{"compound": "InGa2Al2P5", "space_group": "Cm", "method": "PBEsol", "hole mass (harmonic mean over directions) [m_e]": 0.285, "shear modulus (Hill average) [GPa]": 44.92, "Young's modulus (Hill average) [GPa]": 113.9, "Poisson's ratio (Hill average)": 0.267, "Vickers hardness (empirical estimate) [GPa]": 6.783}
{"compound": "HgTeSe2", "space_group": "C2/m", "method": "MVS", "hole mass (harmonic mean over directions) [m_e]": 0.586}
{"compound": "BaMg2S3", "space_group": "Immm", "method": "PBEsol", "hole mass (harmonic mean over directions) [m_e]": 0.488, "shear modulus (Hill average) [GPa]": 32.34, "Young's modulus (Hill average) [GPa]": 81.85, "Poisson's ratio (Hill average)": 0.266, "longitudinal speed of sound in a polycrystal [km/s]": 5.408}
{"compound": "MgZrIrAl", "space_group": "F-43m", "method": "vdW-DF3-opt1", "hole mass (harmonic mean over directions) [m_e]": 0.610}